Computed values

1. orthorhombic Na3HF2 (Immm, orthorhombic), uniaxial strain ∥ [001]: -1.6%: DFT (r2SCAN) E_strained − E_unstrained 0.720 meV/atom, uniaxial normal stress (compression negative) -1.152 GPa
2. AlGa3P2Bi2 (C2): mBEEF (remark: doubtful: the gap is so narrow that the bands may be inverted) conduction-band effective mass 0.03 m₀
3. tetragonal NaKSe (P4/nmm, tetragonal): DFT-LDA conduction-band effective mass 0.23 m₀
4. In4BAs2PSb2 (Cm), -1.6% biaxial strain in the (001) plane: HSE12s+SOC volume 26 Å3/atom
5. trigonal ordered Cd0.125Hg0.125Zn0.75S (P3m1, trigonal): DFT (r2SCAN) E_form -0.9 eV atom⁻¹
6. MnZnSi (I4/mmm): DFT (PBEsol) volume 13 Å3/atom
7. monoclinic Ge4Sn3C (Pm, monoclinic): MS-B86bl (remark: doubtful: it includes the strain energy of another functional's geometry) E_form 0.4 eV atom⁻¹
8. InB2AlN4 (I-4): DFT (PBEsol) conduction-band effective mass 0.71 m₀
9. Au3ZnAl2 (P4/mmm): DFT (PBEsol) density of states within about 0.2 eV of the Fermi energy 0.274 states/eV per atom, shear modulus (VRH average) 24.62 GPa, E_Hill 69.63 GPa, elastic stiffness coefficient c11 153.6 GPa, elastic stiffness coefficient c12 116.6 GPa, elastic stiffness coefficient c13 124.4 GPa
10. trigonal ZnSe (P3m1, trigonal), (0001) in-plane biaxial strain of +3%: DFT (PBEsol) E_strained − E_unstrained 15.57 meV/atom, average in-plane normal stress (+ tensile, − compressive) 3.567 GPa
11. tetragonal ZnIn2Hf (I-4m2, tetragonal): DFT (r2SCAN) volume 20 Å3/atom
12. tetragonal CaCs2H2F2 (I4/mmm, tetragonal): DFT (PBEsol) E_form -1.8 eV atom⁻¹
13. tetragonal In2ZnLa3 (P4/mmm, tetragonal), (001) in-plane biaxial strain of +0.75%: DFT (PBEsol) (remark: without LO-TO splitting) highest phonon wavenumber at q = 0 (without LO–TO splitting) 117 cm-1
14. CrAlF6 (R-3): DFT (r2SCAN) conduction-band effective mass 3.73 m₀
15. monoclinic BaAs2N (C2/m, monoclinic): hybrid DFT (HSE06) (remark: doubtful) calculated Eg^dir 0.450 eV
16. HfZrO4 (Pc): DFT (r2SCAN) highest phonon frequency at q = 0 for the cell used in the calculation 733.6 cm-1, mixing enthalpy with respect to Pca21 HfO2 and Pca21 ZrO2 0.166 meV/atom
17. TiNi2Si2 (Fmmm): AM05 volume 13 Å3/atom
18. tetragonal In2AgSbTe2 (I-4m2, tetragonal): LAK (remark: doubtful: the gap is so narrow that the bands may be crossed or inverted) calculated Eg 0.1 eV
19. rhombohedral GaSF (R3m, rhombohedral), under 2 GPa pressure: DD-RSH-CAM calculated Eg^dir 5.814 eV
20. trigonal K2CsCl3 (P-3m1, trigonal): N12 volume 35 Å3/atom
21. tetragonal AlTiC2 (P4/mmm, tetragonal): SevenNet-0 (machine-learned potential) bulk modulus B0 274 GPa
22. tetragonal Zn3Ni2Rh (P4/mmm, tetragonal): TM volume 12 Å3/atom
23. Y2O2Se (P-3m1), +3.6% biaxial strain in the (0001) plane: DFT-LDA E_strained − E_unstrained 29.34 meV/atom, average in-plane normal stress (+ tensile, − compressive) 7.496 GPa
24. cubic CoSc (Pm-3m, cubic): DFT (r2SCAN) net magnetization 0.1 μB/atom